At the MEAM (force field) level, Zr [Fm3̄m] shows a Hill shear modulus of 40.44 GPa, a Hill-averaged Young's modulus of 106.3 GPa, a ΔE (vs. P6/mmm phase) of -121.1 meV atom⁻¹, a Poisson's ratio (Voigt–Reuss–Hill average) of 0.315, a longitudinal sound velocity v_l (polycrystalline) of 4.796 km/s and a shear sound speed (polycrystalline) of 2.493 km/s. Experiment gives Zr (P63/mmc) a Young's modulus of 94 GPa. Experiment gives Zr (hcp, P63/mmc) a shear modulus of 35 GPa. Experiment gives Zr (hexagonal, P63/mmc) a longitudinal speed of sound of 4650 m/s, or 4.65 km/s (298 K) and a transverse speed of sound of 2250 m/s (298 K). Experiment gives Zr (α, P63/mmc) a Poisson's ratio of 0.35.

According to PET-OMat-S+D3(BJ) (machine-learned potential), Al₄S₂SeTe [P3m1] has an E_f of -0.6 eV per atom.

At the DFT (PBEsol) level, V2Se5 [I4/mmm] (at 1.5 GPa) shows a unit-cell edge length a of 6.367 Å, a lattice parameter c of 11.18 Å, a D_calc of 3.639 g cm⁻³, a mean NN distance of 2.281 Å, a shortest Se–X distance (X in the first shell) of 2.226 Å and a d_max from Se to its first coordination shell of 2.322 Å.

At the DFT-LDA level, GaAlN2 [P3m1] shows a cell volume per atom of 11 A^3/atom.

At the SevenNet-l3i5 (machine-learned potential) level, MgZn2O3 [I-4m2] (+2.4% biaxial strain in the (001) plane) shows an E_strained − E_unstrained of 4.001 meV atom⁻¹ and a mean biaxial stress (tension positive) of 2.100 GPa.

At the PBE+D3(BJ) level, CuO₄Sn₃ [Fmm2] shows a cell volume per atom of 17 A^3/atom.

According to r2SCAN+rVV10, Re₂SeTa₂Te₇ [P3m1] has a density of states N(E) averaged over approximately E_F ± 0.4 eV of 0.653 states/eV per atom.

According to DFT (PBE), B2 FeSi has an E_f of -0.5 eV per atom. As measured, FeSi (FeSi type, P213) has a formation enthalpy of -19.2 kcal/mol.

At the AM05 level, TiSi [Cmmm] shows a density of states N(E) averaged over approximately E_F ± 0.2 eV of 0.533 states/eV per atom.

At the PET-OMAD-S (machine-learned potential) level, Ge₃Si₇ [R3m] (biaxial ε_∥ = +1%, (0001) plane) shows an E_strained − E_unstrained of 2.265 meV atom⁻¹ and a mean biaxial stress (tension positive) of 1.730 GPa.

At the PBE+D3 level, BeSe [P4₂/mnm] shows a calculated lowest direct band-gap energy E_dir of 4.142 eV. Measurements on BeSe (zincblende, F-43m) find a smallest direct gap of 5.5 eV (direct gap at zone centre).

At the DFT (PBEsol) level, TiNbRu4Al2 [R-3m] (remark: doubtful: it includes the strain energy of another functional's geometry) shows an E_f of -0.7 eV per atom.